DFT results

At the transition-state theory on RPBE//r2SCAN+rVV10 level, the reaction O-H* + (O)2SiCl2* → (O)3SiCl* + HCl (later ligand exchange; following O-H* + SiCl4 → O-SiCl3* + HCl and then O-H* + O-SiCl3* → (O)2SiCl2* + HCl; the grafted Si is bonded to two O of the surface) on amorphous SiO2 with 4.1 OH per nm² (1.45 nm² cell) (remark: r2SCAN+rVV10 missed its lab check on barriers; a higher saddle may lie on the way; may be largely strain; one patch of a glass that a learned potential made) shows a lg(k/s⁻¹) at 100 °C of -16.5, a lg(k/s⁻¹) at 200 °C of -10.5, a lg(k/s⁻¹) at 300 °C of -6.5 and a lg(k/s⁻¹) at 400 °C of -3.8. According to transition-state theory on HSE06-D3(BJ)//r2SCAN+rVV10 with a ωB97M-V cluster correction, the etch step (*Si)(*SiH)2SiF + HF(g) + HF(g) → (*Si)(*SiH)SiF2 + *SiH2 + HF(g) (HF breaking the Si-Si chain bond, with a second HF as the proton's relay) on slab of Si(110) whose top-layer atoms are each capped with one H (lateral cell size: 1.25 nm²) (remark: r2SCAN+rVV10 missed its lab check on barriers; a lower path may exist) has a decadic logarithm of the barrier-crossing rate constant in s⁻¹ from the adsorbed state at 25 °C of -26.4, a decadic logarithm of the barrier-crossing rate constant in s⁻¹ from the adsorbed state at 250 °C of -10.2 and a decadic logarithm of the barrier-crossing rate constant in s⁻¹ from the adsorbed state at 600 °C of -1.7. According to transition-state theory on RPBE//r2SCAN+rVV10, the reaction PHC(CH3)3* → PC(CH3)3* + H* (decomposition of an adsorbed fragment; the group's H moves to a surface Ge atom that is three or more bonds from its site, and its P atom bonds to a surface Ge atom that is two bonds from its site) at the two atoms of one dimer (Ge-PHC(CH3)3 and Ge-H) on Ge monolayer on Si(001)-(2×1), bare except at the reaction site (2.36 nm² simulation cell) (remark: r2SCAN+rVV10 missed its lab check on barriers) has a lg(k/s⁻¹) at 400 °C of 4.4, a lg(k/s⁻¹) at 600 °C of 6.3, a lg(k/s⁻¹) at 800 °C of 7.6 and a lg(k/s⁻¹) at 1000 °C of 8.4.